First-principles data

r²SCAN+rVV10 predicts that the band of the antisymmetric Ti-O stretch of O bonded to Mo and three Ti (one mode per cell) at the reacting site after the step O-H* + MoO2Cl2 → O-MoO2Cl* + HCl on TiN(111), with a full layer of O in the places of the next N, and H on one O in three (0.9 nm² cell) (remark: such values missed their lab check in r2SCAN+rVV10; an idealized termination; the product may have lower forms) has a harmonic vibrational wavenumber ν̃ of 400 cm-1 and a harmonic wavenumber ν̃ of the deuterated analogue (D instead of H) of 398 cm-1.

DFT (PBEsol) gives TiAl (P4/mmm, tetragonal) (L10 structure, in shear on (110) along [1-10], other stresses relaxed) a true shear stress τ at γ = 1.4% of 0.55 GPa, a true shear stress τ at γ = 3.5% of 1.30 GPa, a true shear stress τ at γ = 7% of 2.60 GPa, a true shear stress τ at γ = 10.5% of 3.98 GPa, a true shear stress τ at γ = 14% of 5.31 GPa and a true shear stress τ at γ = 17.5% of 6.36 GPa.

PBEsol on HSE06 geometries gives the Si self-interstitial in 4H-SiC (4H polytype, charge +1, spin 1/2, about C1 symmetry, nucleus: Si with 4 C at 1.87 to 1.89 Å, 2.93 Å from the atom with the most spin) (remark: this charge is never the stable one; probably depends on the cell's size; sensitive to the k-mesh; rough, as it's sensitive to the k-mesh; the isotropic part lacks core polarization) a ²⁹Si isotropic hyperfine coupling constant of -39.7 MHz and a ²⁹Si anisotropic hyperfine parameter b (with A∥ = a + 2b) of -1.15 MHz.

optB86b-vdW on r²SCAN geometries gives dissolved Ga in Zr (P63/mmc) (remark: the same calculation in r2SCAN missed its lab check on differences between solutes) an equilibrium activation enthalpy of vacancy-assisted diffusion, with its most stable site as the zero of energy of 3.02 eV.

B3LYP-D4/C-PCM gives the second transition state for H3PO4-assisted hydrolysis of the Si–N bond in the SiCN cluster model SiF3-NHCH3 in aqueous solution (3 further explicit waters, etchant at 1 mol/L, associative path; at this point: 2 H transfers) a Si–N distance to the leaving group of 1.741 Å and a magnitude of the imaginary frequency ν‡ of 429 cm-1.

HSE06 hybrid DFT predicts that a N monovacancy paired with C substituting for N in sinoite (Si2N2O) (in its lowest form at each charge) (remark: the supercell may bias an open shell's anisotropy; not checked against measurements) has a shift of the defect formation energy on -1.5% hydrostatic volume change, q = -1, Fermi level pinned at the valence band maximum of 40 meV, a shift of the defect formation energy on +1.5% hydrostatic volume change, q = -1, Fermi level pinned at the valence band maximum of -38 meV, a ΔE_form (-2% biaxial strain, (001) plane, q = -1, E_F at VBM) of -212 meV, a ΔE_form (+2% biaxial strain, (001) plane, q = -1, E_F at VBM) of 124 meV, a formation energy change ΔE_form at the VBM for defect charge -1 (uniaxial stress ∥ [100], -1% strain) of -2 meV and a formation energy change ΔE_form at the VBM for defect charge -1 (uniaxial stress ∥ [100], +1% strain) of -12 meV.

r²SCAN+rVV10 predicts that the reaction Ba* + 2 F* + C2H6(g) → Ba vacancy + BaF(C2H5)(g) + HF(g) at a top Ba atom (originally bonded to 7 F) on BaF2(111) (1.48 nm² cell) (remark: this method missed its lab check on which materials etch) has an overall reaction energy, normalized per atom removed of 8.91 eV.

ωB97X-D3(BJ) gives the gas-phase proton-transfer reaction SiH2Cl2 + HBr → SiH2BrCl + HCl an entropy change from separated reactants to the transition state on the singlet potential energy surface at 298 K and 1 bar of -135.3 J/(mol K) and a ΔE_ZPE (singlet TS minus separated reactants) of 1.8 kJ mol⁻¹.